{"compound": "Li2MgSiTe2Se2", "space_group": "Pmn21", "method": "r2SCAN+rVV10", "volume [Å³ per atom]": 26}
{"compound": "Fe2Co", "space_group": "I4/mmm", "method": "r2SCAN meta-GGA", "elastic shear modulus [GPa]": 105, "modulus of elasticity [GPa]": 268}
{"compound": "Ag2GeTeS2", "space_group": "Imm2", "method": "r2SCAN+rVV10", "elastic shear modulus [GPa]": 12, "modulus of elasticity [GPa]": 35}
{"compound": "RbGdO2", "space_group": "R-3m", "method": "HSE06 hybrid DFT", "calculated band gap [eV]": 5.0}
{"compound": "ZnTiN2 (zinc titanium nitride)", "space_group": "P2_1", "method": "r2SCAN+rVV10", "elastic shear modulus [GPa]": 59, "modulus of elasticity [GPa]": 158}
{"compound": "YZrN2", "space_group": "R-3m", "method": "r2SCAN meta-GGA", "theoretical density [g cm⁻³]": 6.55, "E_hull (compound itself excluded from the hull) [meV/atom]": 21, "cohesive energy of the solid [eV atom⁻¹]": 6.80, "electronic DOS g(E_F) [per eV per atom]": 0.20}
{"compound": "PbNiO3 (lead nickelate)", "space_group": "Pnma", "method": "HSE06 hybrid DFT", "ΔE_f [eV atom⁻¹]": -1.0}
{"compound": "SbB3O6", "space_group": "Cmc2_1", "method": "r2SCAN meta-GGA", "ΔE_f [eV atom⁻¹]": -2.2}